Computed values

* Sr4FePtO8 (Cmmm): HSE06 calculated band gap 0.00 eV
* Ge2 O8 Sr3 Zn1 (P-3m1, no. 164): r2SCAN mean electron mass 0.37 m_e
* In1 Se5 Sn4 (Immm, no. 71): r2SCAN+rVV10 resistivity times mean free path along worst axis 59.0 ×10⁻¹⁶ Ω m²
* Co2 Ge2 Mg1 Y1 (P-3m1, no. 164): r2SCAN bulk modulus 104 GPa
* Ca2YSe3 (P-3m1): r2SCAN+rVV10 bulk modulus 64 GPa
* I1 La1 Tl1 (R-3m, no. 166): r2SCAN+rVV10 field gradient Vzz (I) -4.36 ×10²¹ V/m², field gradient's asymmetry (I) 0.00, quadrupole coupling size (I) 72.5 MHz, highest NQR line (I) 21.8 MHz
* In2 Se5 Sn2 (C2/m, no. 12): HSE06 calculated least direct gap 0.65 eV, calculated band gap with spin-orbit coupling 0.52 eV, calculated least direct gap with spin-orbit coupling 0.64 eV
* Be1 Ge1 N2 (I-42d, no. 122): r2SCAN shifted to the HSE06 gap refractive index at 589 nm (across c) 2.22, refractive index at 589 nm (along c) 2.21